formula, space group, system, theory, remark, result
YPt2GaGe, P4/nmm, "(100) surface, 4.1 Å film", HISS, doubtful: it includes the strain energy of another functional's geometry, specific surface energy 1.22 J/m2
CdGa4Sb4S, R3m, "(11-20) surface, 6.4 Å film", MACE-MPA-0+D3(BJ) (machine-learned potential), -, specific surface energy 0.61 J/m2
D023 MgAg3, I4/mmm, "(100) surface, 8.1 Å film", r2SCAN, -, nearest-neighbor distance averaged over all atoms 2.860 angstrom; distance between the top and bottom atomic planes of the slab 6.304 angstrom; minimum nearest-neighbour distance 2.838 angstrom
MgY3Zn4, R-3m, "Mn substituting for Mg, 1 in 4", HSE06, doubtful: it includes the strain energy of another functional's geometry, ΔE_sub 0.40 eV
rhombohedral Co₃PtCu₃, "R3m, #160", -, MACE-MPA-0 (machine-learned potential), -, C44 57.61 GPa; Poisson's ratio (Hill) 0.309; polycrystalline longitudinal elastic wave velocity v_l 4.919 km/s; polycrystalline transverse sound velocity 2.585 km/s; θ_D from the mean sound velocity 372.5 K
monoclinic SrV₃O₈, "C2/m, #12", "(100) surface, 12.9 Å slab", SOGGA, -, magnetic moment 0.08 μB/atom
tetragonal Pd₄Ag₃, "I4/mmm, #139", "(101) surface, 8.3 Å slab", HSE06, -, density of states N(E) averaged over approximately E_F ± 0.2 eV 0.403 states/eV per atom
monoclinic PbZrO₃, "P2₁/c, #14", "neutral native O interstitial (Oᵢ), 40-atom simulation cell, with respect to the elemental phases", r2SCAN, -, defect formation enthalpy ΔH_f 0.91 eV